First-principles data

MgAgNiAl [F-43m]
functional: LAK
ΔHf: -0.12 eV per atom

monoclinic K2HgSiS2Se2 [C2, No. 5]
functional: GGA-PBEsol
ΔHf: -0.81 eV per atom

tetragonal Fr2LiScBr2Cl4 [I4/mmm, No. 139]
functional: r²SCAN
ΔHf: -2.27 eV per atom

rhombohedral Fe2Ni2Tl [R-3m, No. 166]
functional: TM
ΔHf: 0.21 eV per atom

trigonal BaSrZn2Si2 [P-3m1, No. 164]
functional: r²SCAN+SOC
ΔHf: -0.49 eV per atom

hexagonal YPdIn [P-62m, No. 189]
functional: LDA
ΔHf: -0.90 eV per atom

orthorhombic Ra2Fe4AsP3 [Amm2, No. 38]
functional: r²SCAN+rVV10
ΔHf: -0.59 eV per atom

tetragonal Cs2CdMgI2Br4 [I4/mmm, No. 139]
functional: r²SCAN
ΔHf: -1.65 eV per atom

orthorhombic MnCu2Al3 [Cmmm, No. 65]
functional: r²SCAN
ΔHf: -0.24 eV per atom

rhombohedral NaLaIn2Cl6 [R3, No. 146]
functional: rev-vdW-DF2
ΔHf: -1.79 eV per atom

tetragonal SrLiO2 [P4/mmm, No. 123]
functional: GGA-PBEsol
ΔHf: -1.93 eV per atom

Y2Co2In [Immm]
functional: r²SCAN
ΔHf: -0.28 eV per atom

monoclinic Li3SbSe3S [Cm, No. 8]
functional: GGA-PBEsol
ΔHf: -0.76 eV per atom

rhombohedral YInSSe [R3m, No. 160]
functional: GGA-PBEsol
ΔHf: -1.34 eV per atom

tetragonal ordered In0.75Ga0.25Bi [P-4m2, No. 115]
functional: LDA
ΔHf: 0.02 eV per atom

trigonal SnGePb [P3m1, No. 156]
functional: vdW-DF3-opt2
ΔHf: 0.24 eV per atom

Rb2K2CdP2 [R-3m]
functional: r²SCAN
ΔHf: -0.45 eV per atom

orthorhombic Ta4Pd5Pt [Cmmm, No. 65]
functional: LDA
remark: doubtful: it includes the strain energy of another functional's geometry
ΔHf: -0.41 eV per atom

tetragonal BaAgSeF [P4/nmm, No. 129]
functional: PET-MAD-S 1.6 (machine-learned potential)
ΔHf: -2.31 eV per atom

cubic SnNiSb [F-43m, No. 216]
functional: r²SCAN
ΔHf: -0.04 eV per atom

tetragonal Mg9InSn2 [P4/mmm, No. 123]
functional: SG4
ΔHf: -0.16 eV per atom

monoclinic Re3S5Te [Cm, No. 8]
functional: rev-vdW-DF2
ΔHf: -0.38 eV per atom

tetragonal Nb3Sc2Zn [P4/mmm, No. 123]
functional: HSE06
ΔHf: 0.11 eV per atom

orthorhombic SrCaZnAs2 [Cmc21, No. 36]
functional: OFR2
remark: doubtful: it includes the strain energy of another functional's geometry
ΔHf: -1.09 eV per atom